Simulation summary

crystal	symmetry	system	functional	result
Rb$_4$SnO$_4$	P2$_1$2$_1$2$_1$	-	DFT-r2SCAN	compression modulus 29 GPa
Ba3GaBi3PF2	Pma2	-	r2SCAN+rVV10	ρ$_{calc}$ 6.65 g/cm3; signed distance to the hull of all other phases (positive above) 109 meV/atom; atomisation energy per atom 3.99 eV per atom; density of states at the Fermi energy 0.52 per eV per atom
UO3	Pm-3m	-	Meep, on r2SCAN with the gap of HSE06	extinction ratio of the wire grid at 248 nm 37.1 dB; optical transmission through the wire-grid polarizer (WGP) at 248 nm 44 %
UWO$_6$	R$\bar{3}$	-	r2SCAN+U, harmonic	lowest optical phonon frequency at Γ from r2SCAN+U (negative if imaginary) 97 cm⁻¹; highest zone-centre mode frequency from r²SCAN+U, neglecting LO–TO splitting 956 cm⁻¹; lowest phonon frequency at cell-doubling wave vectors (r2SCAN+U, negative if imaginary) -236 cm⁻¹; r2SCAN+U most negative phonon frequency (0 if no imaginary modes) -236 cm⁻¹; maximum phonon frequency (r2SCAN+U) 956 cm⁻¹
Sc$_4$AsS$_3$	I4/mmm	-	DFT-r2SCAN	ρ$_{calc}$ 3.94 g/cm3; signed distance to the hull of all other phases (positive above) 8 meV/atom; density of states at the Fermi energy 0.45 per eV per atom
Be2Si5N8	P21/m	-	DFT-HSE06	calculated minimum direct band gap 5.97 eV
TaNbMo$_2$C$_2$N$_2$	Pmm2	-	DFT-r2SCAN	r2SCAN resistivity of a square wire of width 8 nm at room temperature 62.0 μΩ-cm
HgBe4TeSe3	R3m	temperature: 300	Boltzmann equation in PET-MAD, on a structure that the potential relaxed and DFT didn't	relative weight of the Wigner coherence term in κ$_{lat}$ at room temperature (BTE with an ML interatomic potential) 0.50 %; relative contribution of four-phonon processes to the scattering of heat-carrying modes at room temperature, from the Boltzmann transport equation with a machine-learned potential 8.8 %; MFP below which phonons contribute 50% of κ$_{lat}$ at room temperature (ML potential, BTE) 42.5 nm; lattice contribution to the a-axis thermal conductivity at room temperature (MLFF + BTE) 19.41 W/mK; BTE-calculated LTC along the b axis at room temperature using a machine-learning force field (MLFF) 19.41 W/mK; κ$_L$ along c at room temperature (MLIP-BTE) 3.75 W/mK
Lu$_2$In$_2$Te$_3$Se	R3m	-	DFT-r2SCAN	ρ$_{calc}$ 6.82 g/cm3; signed distance to the hull of all other phases (positive above) 55 meV/atom; atomisation energy per atom 3.99 eV per atom
LiY$_2$MgSn$_2$Bi$_2$	P$\bar{4}$m2	-	r2SCAN+rVV10	compression modulus 54 GPa
Cs$_2$SeO$_3$	P$\bar{3}$m1	temperature: 300	Boltzmann equation in r2SCAN	⟨Γ/ω⟩ (phonon BTE, r2SCAN, 300 K) 58.05 %
AgSn$_3$	Pmmm	-	DFT-r2SCAN	ρ$_{calc}$ 7.76 g/cm3; signed distance to the hull of all other phases (positive above) 154 meV/atom; atomisation energy per atom 3.01 eV per atom; density of states at the Fermi energy 0.40 per eV per atom